Computed values

According to r2SCAN+rVV10, C2H8Cl3CuN (C2/c) has a m_h at 3° to [001] of 13 mₑ.

At the r2SCAN+rVV10 level, CsNiPaTe3 (P21/m) shows a Ni 3d projected DOS at the Fermi level (states/eV per Ni atom) of 0.21, a Pa 6d projected DOS at the Fermi level (states/eV per Pa atom) of 0.24, a Pa 5f projected DOS at the Fermi level (states/eV per Pa atom) of 1.36, a Te 5s projected DOS at the Fermi level (states/eV per Te atom) of 0.002 and a Te 5p projected DOS at the Fermi level (states/eV per Te atom) of 0.057.

At the r2SCAN+rVV10 level, Ba6P2N (P21/c) shows a G of 14.4 GPa, an E of 36.5 GPa, a ν of 0.26, a mass per unit volume of 4.70 g/cm^3, a bulk modulus under hydrostatic loading of 25.1 GPa and a universal anisotropy index A^U of 0.74.

According to r2SCAN, LiSrGa (I4/mmm) has a resistivity–mean free path product along the worst axis of 120 ×10⁻¹⁶ Ω m².

According to r2SCAN shifted to the HSE06 gap, CdPd2(PO4)2 (Fddd) has a refractive index n (λ → ∞) of 1.96, an electronic part of the relative permittivity (ε_el) of 3.83, a n at 589 nm of 2.02, a long-wavelength refractive-index anisotropy of 0.098, a Δn(589 nm) of 0.118 and an E_onset (direct absorption, α = 1/μm) of 3.06 eV.

At the r2SCAN level, Na3AuGe4 (Pmmn) shows an electronic DOS at the Fermi energy of 0.056 per eV per atom.

According to r2SCAN+U, ScCrV2O6 (P1) has an elastic tensor component C24 of -4.7 GPa, an elastic tensor component C25 of -2.4 GPa, an elastic tensor component C26 of -1.1 GPa, an elastic tensor component C34 of 3.0 GPa, an elastic tensor component C35 of 3.2 GPa and an elastic tensor component C36 of -2.7 GPa.

According to r2SCAN, Ti2Te2S (P21/m) has a resistivity–mean free path product along the worst axis of 266 ×10⁻¹⁶ Ω m² and a degree of spin polarization of the current of -21 %.